First-principles data

formula & space group & case & theory & result & measured \\
\hline
Fe3CoPdPt & P2/m & 2:2 superlattice & PET-OMat-S (machine-learned potential) & volume per atom 13 Å³/atom & - \\
InGaP2 & Cmmm & 1:1 superlattice & HSE06 & calculated VBM–CBM gap 1.8 eV & InGaP2 (phase not stated): band gap 1.83 eV (p-type) \\
Co2PtPdCu2 & P-4m2 & - & MACE-MPA-0 (machine-learned potential) & enthalpy of formation 0.5 eV per atom & - \\
VMoGe4 & Cmmm & 1:1 superlattice & PET-MAD-S 1.6 (machine-learned potential) & modulus of rigidity (Hill average) 134.7 GPa; Hill Young's modulus EH 311.0 GPa; Poisson's ratio from the Hill-averaged bulk and shear moduli 0.154; longitudinal wave velocity of the polycrystalline aggregate 6.317 km/s; polycrystalline transverse sound velocity 4.038 km/s; Debye characteristic temperature from elastic data 539.9 K & - \\